We ran r²SCAN+rVV10 on cubic zinc-blende AlN with 12.5% of the cations substituted by Li and 25% by Si (fully relaxed, single Al30Si12Li6N48 SQS) (remark: not checked against measurements) and found that its cell parameter a is 4.324 Å.
When a Co atom occupying an Al lattice site in rhombohedral LaAlO3 (q = 0) is calculated with DFT-r2SCAN (remark: such values missed their lab check, which had only other elements), the La 3d ΔBE (initial state, defective minus perfect crystal, 8-atom average at 3.3 Å from the defect center) is -0.04 eV and the Al 2p ΔBE (initial state, defective minus perfect crystal, 2-atom average at 3.8 Å from the defect center) is 0.06 eV.